Calculated properties

Q: What does DFT (PBEsol) give for MnAlSi (P4/nmm)?
A: The formation energy is -0.4 eV/atom.